Computed values

Task: estimate the RPBE result for Cu self-diffusion along the Σ11 (113)[1-10] symmetric tilt grain boundary in fcc Cu (remark: the same calculation in r2SCAN missed its lab check).
Answer: formation energy of the Cu vacancy 0.85 eV and formation energy of the Cu self-interstitial 1.76 eV